- Mg₂CdPd₃Zn₂ (Immm): DFT (PBEsol) formation energy from the elements -0.51 eV per atom